Computed values

| formula | space group | case | functional | remark | result | lab value |
|---|---|---|---|---|---|---|
| silica (SiO2) | P21/c | - | DD-PBE0 | - | computed VBM–CBM gap 9.98 eV | SiO2 (hexagonal, P3121): band gap = 8.9 eV (direct) |
| cubic barium titanate | Pm-3m | - | r2SCAN+D3(BJ)-ATM | - | E − E(Amm2) 6.42 meV atom⁻¹ | - |
| LiPAsN | I212121 | - | hybrid DFT (HSE06) | - | computed VBM–CBM gap 1.34 eV | - |
| PbCsGeO3F | P-6m2 | - | DFT (PBEsol) | - | formation energy per atom -1.58 eV per atom | - |
| Pt3TeSe3S2 | Cm | -4.5% isotropic strain within the (010) plane | DFT (PBEsol) | - | computed VBM–CBM gap 0.00 eV | - |
| NbHfS4 | C2/m | - | rev-vdW-DF2 | - | density of electronic states g(E) within roughly 0.2 eV on either side of the Fermi level 0.402 states/eV per atom | - |
| body-centered cubic platinum | - | - | hybrid DFT (HSE06) | doubtful: the cell is unstable against strain in DFT | single-crystal elastic constant C11 217.7 GPa; single-crystal elastic constant C12 295.7 GPa; single-crystal elastic constant C44 131.7 GPa | - |
| TiMgBr6 | R-3 | - | WC | doubtful | electron effective mass m* 1.99 m₀ | - |
| Al2In3Sb2As3 | Imm2 | - | DFT (r2SCAN) | - | computed VBM–CBM gap 0.37 eV | - |
| Co2NiSn | P4/mmm | on the lattice of Pd2NiSn | PBEsol+SOC | - | magnetic moment 0.59 μB/atom | - |
| CdI2-type SiS2 | P-3m1 | +4.5% shear strain between [0001] and [1-100] | rev-vdW-DF2 | - | E(ε) − E(0) 1.123 meV atom⁻¹; shear stress component 0.394 GPa | - |
| Al2Mo5C3 | R-3m | - | SevenNet-l3i5 (machine-learned potential) | - | lowest zone-centre optic mode frequency (negative when imaginary) 45.43 1/cm | - |
| IrFeLaSi2 | I-4m2 | - | DFT (PBEsol) | - | formation energy per atom -0.89 eV per atom | - |
| Sb2GaPAs2 | Imm2 | - | DFT (r2SCAN) | doubtful: it relaxed to a cell whose proportions differ from the given one's by over 8%; without LO-TO splitting | top zone-centre optical mode 354 1/cm | - |
| TaPd | P4/nmm | +1.5% biaxial strain in the (001) plane | DFT (PBEsol) | - | average volume per atom 16.3 Å³ per atom | - |
| AlInCl6 | C2 | uniaxial [100] strain of +1.5% | DFT (LDA) | - | computed VBM–CBM gap 3.53 eV | - |
| InKO2 | R-3m | lattice parameters set to AgInO2 values | DFT (PBEsol) | - | mean distance to the closest neighbouring atom 2.139 Å; average distance from the K site to its 2 nearest neighbors 2.172 Å | - |
| Pt3W | R-3m | - | EAM (force field) | - | G_Hill 42.90 GPa; Young's modulus (Voigt–Reuss–Hill average) 120.8 GPa; single-crystal elastic constant C11 300.9 GPa; single-crystal elastic constant C12 187.7 GPa; single-crystal elastic constant C13 171.0 GPa; single-crystal elastic constant C33 308.8 GPa | - |
| IrSr6O | P-31m | lattice parameters set to Ba6IrO values | r2SCAN+rVV10 | doubtful: the average over energy may be far from the value at the Fermi level itself, and can even change the other way | density of electronic states g(E) within roughly 0.2 eV on either side of the Fermi level 0.653 states/eV per atom | - |
| Zn4O3S | I-42m | +0.8% uniaxial strain along [110] | hybrid DFT (HSE06) | - | lattice constant a 4.838 Å; lattice parameter c 9.388 Å; ρ 5.162 g cm⁻³; mean distance to the closest neighbouring atom 2.038 Å; shortest center-to-vertex distance in the O coordination polyhedron 1.996 Å; longest O–X distance (X = first-shell neighbor) 2.025 Å | - |
| PbBa4SeI2 | P2/m | -4.5% isotropic strain within the (001) plane | TASK | - | lowest photon energy hν with α ≥ 10 μm⁻¹ 1.696 eV; reflectance R at λ = 589 nm 20.10 %; RI at 589 nm 2.385; extinction coefficient at 589 nm 0.695; RI at 193 nm 1.786; extinction coefficient at 193 nm 0.715 | - |
| SnSiO4 | Cmmm | - | DFT (r2SCAN) | - | B0 260 GPa | - |
| Ni4PdPtCo2 | Pmm2 | - | WC | - | computed VBM–CBM gap 0.00 eV | - |
| C14H4Br10 | P-1 | - | HSE06+D3 | - | electron effective mass m* 0.66 m₀ | - |